First-principles data

According to DFT-r2SCAN, Chevrel phase LiMo6Se8 has a 400–700 nm absorption cross section per volume of a sphere in water in the small-particle limit of 7.5 μm²/μm³ and a 700–1350 nm absorption cross section per volume of a sphere in water in the small-particle limit of 3.1 μm²/μm³.

At the DFT-r2SCAN level, La3Ni in P21/m shows a La 5d PDOS at EF (states/eV/La atom) of 1.06, a La 4f PDOS at EF (states/eV/La atom) of 0.12 and a Ni 3d PDOS at EF (states/eV/Ni atom) of 0.32.

At the r2SCAN+rVV10 level, C15H8BrCl2FO in Pc shows a principal EFG component Vzz at the O site of -18.1 ×10²¹ V/m², an O quadrupolar asymmetry parameter ηQ of 0.30, a magnitude of CQ(O) of 11.2 MHz, a highest nuclear quadrupole resonance frequency of oxygen of 3.30 MHz, a principal EFG component Vzz at the Br site of 77.4 ×10²¹ V/m² and a Br quadrupolar asymmetry parameter ηQ of 0.17.

According to DFT-r2SCAN, Au8In2Al in Immm has an imaginary dielectric function ε2 (interband only) at 0.5 eV of 65, an imaginary dielectric function ε2 (interband only) at 0.75 eV of 40, an imaginary dielectric function ε2 (interband only) at 1 eV of 37, an imaginary dielectric function ε2 (interband only) at 1.25 eV of 22, an imaginary dielectric function ε2 (interband only) at 1.5 eV of 24 and an imaginary dielectric function ε2 (interband only) at 2 eV of 17.

According to DFT-r2SCAN, La2CoRuSi2 in P-4m2 has a reflectance (λ = 450 nm) of 45 %, a reflectance (λ = 550 nm) of 47 %, a reflectance (λ = 633 nm) of 46 % and a reflectance (λ = 650 nm) of 46 %.

At the DFT-r2SCAN level, Mg2Al in C2/m shows a Bader volume averaged over Mg sites of 13.9 Å3 and a Bader volume averaged over Al sites of 33.1 Å3.

At the DFT-r2SCAN level, YIr3Si2 in P6/mmm shows a ΔHf of -1.01 eV/atom.

According to r2SCAN+U, CeZrF7 in P21 has an electron density-of-states effective mass of 27 m_e, a conduction-band effective DOS at room temperature of 3.5e+21 per cm³, an energy distance to the next-lowest conduction band with the same spin orientation of 0.00 eV, an absolute energy difference between the majority- and minority-spin conduction band edges of 0.65 eV, a hole density-of-states effective mass of 29 m_e and an effective valence band density of states (300 K) of 3.9e+21 per cm³.

According to DFT-r2SCAN, rock-salt LuS has a Lu 5d orbital occupancy per atom of 2.4, a Lu 4f orbital occupancy per atom of 14, an occupied Lu 4f band centre relative to EF of -6.25 eV, a S 3p orbital occupancy per atom of 4.6 and an occupied S 3p band centre relative to EF of -6.13 eV.

According to r2SCAN+rVV10, TeSe2 in P1 has a hole density-of-states effective mass of 1.9 m_e, an effective valence band density of states (300 K) of 6.8e+19 per cm³ and an energy separation between the two highest valence bands of 0.17 eV.

According to r2SCAN+U, U2O2Cl4F in Cmmm has a V/N of 24.2 Å^3/atom.

At the DFT-HSE06 level, Ag2PdP2O7 in C2/c shows a calculated smallest valence-to-conduction band separation at the same k-point of 3.24 eV and a calculated Eg (with SOC) of 3.12 eV.

According to DFT-r2SCAN, La2In3Al2 in C2/m has a ΔHf of -0.51 eV/atom.

At the r2SCAN+rVV10 level, La6PSe2S3 in C2/m shows a dip position in the reflection spectrum of 570 nm and a reflectance at the local minimum of the reflection spectrum of 10 %.

According to DFT-r2SCAN, spinel CuFeRh4S8 in F-43m has an elastic stiffness C11 of 181 GPa, an elastic stiffness C12 of 81.3 GPa and an elastic stiffness C44 of 48.3 GPa.

According to DFT-r2SCAN, La2AuAl7 in P-4m2 has a reflectance (λ = 450 nm) of 57 %, a reflectance (λ = 550 nm) of 63 %, a reflectance (λ = 633 nm) of 63 % and a reflectance (λ = 650 nm) of 63 %.

According to DFT-r2SCAN, Ag9InGa2 in P4/mmm has a 400–700 nm absorption cross section per volume of a sphere in water in the small-particle limit of 25 μm²/μm³ and a 700–1350 nm absorption cross section per volume of a sphere in water in the small-particle limit of 1.4 μm²/μm³.

At the r2SCAN+rVV10 level, C14H11N3S in C2 shows a ΔHf of 0.04 eV/atom.

At the DFT-r2SCAN level, Ni2PtCu5 in I4/mmm shows a Ni 3d PDOS at EF (states/eV/Ni atom) of 0.97, a Pt 5d PDOS at EF (states/eV/Pt atom) of 0.25 and a Cu 3d PDOS at EF (states/eV/Cu atom) of 0.17.

According to DFT-r2SCAN, CaZnSnO4 in Imma has a ΔE_hull of 94 meV atom⁻¹, a cohesive energy of the solid of 4.76 eV/atom, a volumetric mass density of 5.18 g cm⁻³ and a SOC-corrected formation energy of -2.156 eV/atom.

According to DFT-r2SCAN, MgTiNb in Cmme has a Ti 3d orbital occupancy per atom of 2.9, an occupied Ti 3d band centre relative to EF of -1.07 eV, a Nb 4d orbital occupancy per atom of 4.3 and an occupied Nb 4d band centre relative to EF of -1.64 eV.

At the DFT-r2SCAN level, ScTi2Fe9 in R-3m shows a DOS(EF) of 0.40 per eV per atom.

According to DFT-r2SCAN, AgCrZrS4 in P2/m has a ΔHf of -1.16 eV/atom.

At the r2SCAN+rVV10 level, Cs3Pb2PaTe6 in C2/m shows a ΔHf of -1.03 eV/atom.